{"compound": "ordered Si0.5Sn0.5(010) slab", "space_group": "Imm2", "system": "7.4 Å film, hydrogen-capped", "method": "r²SCAN", "calculated smallest direct gap [eV]": 1.193}
{"compound": "stannite Cu2CdSnSe4", "space_group": "I-42m", "system": "vanadium-for-tin substitution, 1 in 4", "method": "MACE-MPA-0 (machine-learned potential)", "substitution energy E_sub [eV]": -0.22}
{"compound": "ordered Hf0.25Zr0.75", "space_group": "P63/mmc", "system": "Ta_Hf, 1 in 6", "method": "GGA-PBEsol", "substitution energy E_sub [eV]": 0.69}
{"compound": "Ta2NbN3", "space_group": "Cm", "method": "GGA-PBE", "DOS near EF (about ±0.4 eV) [states/eV per atom]": 0.080}
{"compound": "orthorhombic PtSi", "space_group": "Pnma", "system": "(100) surface, 16.8 Å film", "method": "DFT-LDA", "remark": "doubtful: the k-mesh, or the interpolation on it, may be too coarse", "DOS near EF (about ±0.2 eV) [states/eV per atom]": 0.316}
{"compound": "MgMnGe", "space_group": "P4/nmm", "system": "Ge_Mn^0, 24-atom cell", "method": "GGA-PBE", "mean outward displacement of first-shell atoms from the defect site [Å]": 0.050, "largest displacement magnitude among host-lattice atoms [Å]": 0.218}
{"compound": "TiTaAl4", "space_group": "Amm2", "method": "GGA-PBE", "DOS near EF (about ±0.4 eV) [states/eV per atom]": 0.430}
{"compound": "PtNi2CuAl6", "space_group": "P3m1", "system": "Sn_Al (next to 6 Ni), 1 in 18", "method": "PET-MAD-S 1.6 (machine-learned potential)", "substitution energy E_sub [eV]": 1.23}
{"compound": "TaTi3Si4", "space_group": "Pmmm", "system": "V_Ta^0, 32-atom cell, from the pure elements", "method": "GGA-PBEsol", "defect formation energy [eV]": 1.28}
{"compound": "BiSbSeTe2", "space_group": "R3m", "system": "sheet, 2 layers", "method": "DFT-LDA", "remark": "doubtful", "CBM depth below vacuum [eV]": 4.46}
{"compound": "Mg4TeSSe2", "space_group": "I-42m", "method": "HSE", "remark": "doubtful: it includes the strain energy of another functional's geometry", "ΔH_mix relative to Mg2SSe (P-4m2) and Mg2TeSe (P-4m2) [meV per atom]": 2.420}
{"compound": "B1 ScS(110) slab", "system": "3.6 Å film", "method": "r²SCAN", "DOS near EF (about ±0.2 eV) [states/eV per atom]": 0.918}
{"compound": "SrAg2Au3", "space_group": "Cmmm", "method": "PET-OMAD-S (machine-learned potential)", "bulk elastic modulus [GPa]": 92}
{"compound": "ScTaO4(100) slab", "space_group": "I-4m2", "system": "3.9 Å film", "method": "LAK", "calculated E_gap [eV]": 4.84}
{"compound": "body-centered tetragonal In(001) slab", "system": "13.9 Å film", "method": "PBE+rVV10L", "remark": "doubtful: it includes the strain energy of another functional's geometry", "surface energy per unit area [J/m2]": 0.53, "experiment": "In (I4/mmm): mean surface energy 0.674 J/m² (high temperature, near melting point)"}
{"compound": "LaLuO3", "space_group": "P3m1", "system": "Sc substituting for Lu, 1 in 6", "method": "GGA-PBE", "a [Å]": 3.756, "cell length c [Å]": 5.998, "⟨d⟩ from the doped site to its 4 NNs [Å]": 2.075, "relative change in volume per atom [%]": -0.428}